First-principles data

Compound	Space group	Theory	Remark	Net magnetic moment [μB/atom]
CoNi<sub>3</sub>Si<sub>4</sub>	R3	r2SCAN	-	0.00
Al<sub>3</sub>SbP<sub>2</sub>	I-4m2	r2SCAN+rVV10	-	0.00
Ni<sub>2</sub>TiRe<sub>2</sub>TeO<sub>14</sub>	R3	r2SCAN+U+rVV10	-	0.00
CsBaZr<sub>2</sub>O<sub>6</sub>	Fm-3m	r2SCAN	-	0.10
Mg2Ta2Mo3Si2N10	P3m1	r2SCAN	-	0.00
Cs<sub>2</sub>FeAlO<sub>4</sub>	F-43m	r2SCAN+U	-	0.00
Nd<sub>11</sub>As<sub>12</sub>Se<sub>11</sub>	C2/m	r2SCAN+rVV10	4f moments left out	0.00
HfNi<sub>7</sub>	Fm-3m	r2SCAN	-	0.40
Ba<sub>3</sub>PO<sub>2</sub>N<sub>2</sub>H	C2/c	r2SCAN	-	0.00
Pd<sub>2</sub>AlTe	P4/nmm	r2SCAN	-	0.00
LaMoS<sub>3</sub>	R-3	r2SCAN	-	0.00
Y2HgS4	Fd-3m	r2SCAN	-	0.00
CsCoGaRuO<sub>6</sub>	C222<sub>1</sub>	r2SCAN+rVV10	-	0.00
BaZrOs<sub>3</sub>PtAl<sub>3</sub>	Pmmn	r2SCAN	-	0.00
CoAsP	Pbca	r2SCAN	-	0.00
antiperovskite Li<sub>3</sub>OCl	-	r2SCAN	-	0.00
MgZnBe<sub>2</sub>Se<sub>3</sub>S	Pm	r2SCAN+rVV10	-	0.00
K8Ba7Nb8PoS32	P1	r2SCAN	-	0.00
Cu4Al4TeS7	P1	SCAN	-	0.00
CaGa3Si	I4mm	r2SCAN	-	0.00
Ni<sub>16</sub>Ag<sub>3</sub>Cd<sub>3</sub>As<sub>7</sub>	R3m	r2SCAN	-	0.00
Ba<sub>13</sub>LaAcSn<sub>13</sub>O<sub>42</sub>	P1	PBEsol	-	0.00
Hf4N5	R-3m	r2SCAN	-	0.00
Cs<sub>3</sub>RbTlAl<sub>3</sub>S<sub>8</sub>	P-1	r2SCAN	-	0.00